DFT results

[PET-OMATPES (a learned potential that was trained on r2SCAN), at its own relaxed structure and not DFT's] rhodochrosite (MnCO3) (#167): formation energy = -1.7 eV/atom; vs measured: formation enthalpy = -894.1 kJ/mol (rhodochrosite, 298.15 K)
[DFT (r2SCAN)] cubic pyrochlore Cd2Re2O7: formation energy = -1.5 eV/atom